Computed values

| formula | symmetry | system | functional | result |
|---|---|---|---|---|
| Y$_3$InP$_4$ | Pm-3m | - | WC | DOS within ~0.2 eV of E$_F$ 0.220 states/eV per atom |
| MoGeSi | I4mm | under biaxial strain of -3% in the (001) plane | LDA | DOS within ~0.2 eV of E$_F$ 0.169 states/eV per atom; average band velocity magnitude at E$_F$ 4.697 10⁵ m/s; E$_{strain}$ 38.74 meV per atom; avg. in-plane stress (+ = tension) -15.54 GPa |
| PdCo$_5$ | P-6m2 | under biaxial strain of +2.4% in the (11-20) plane | PBE | DOS within ~0.2 eV of E$_F$ 0.989 states/eV per atom; spin polarisation near the Fermi level -66.35 %; max. atomic spin moment m$_s$ 1.796 μ_B; avg. in-plane stress (+ = tension) 7.890 GPa |
| YNbPdZn | Pm | on the lattice of YNbNiZn | revPBE | DOS within ~0.2 eV of E$_F$ 0.937 states/eV per atom; average band velocity magnitude at E$_F$ 1.901 10⁵ m/s |
| BiTiO$_3$ | Pm-3m | - | SCAN | DOS within ~0.2 eV of E$_F$ 0.463 states/eV per atom |
| SiSn | Pm-3m | - | r²SCAN | DOS within ~0.2 eV of E$_F$ 0.518 states/eV per atom; average band velocity magnitude at E$_F$ 13.94 10⁵ m/s |
| SiC | P-6m2 | - | LAK | DOS within ~0.2 eV of E$_F$ 0.249 states/eV per atom; average band velocity magnitude at E$_F$ 11.79 10⁵ m/s |
| IrPt | R-3m | - | PBEsol | DOS within ~0.2 eV of E$_F$ 1.316 states/eV per atom; average band velocity magnitude at E$_F$ 4.888 10⁵ m/s |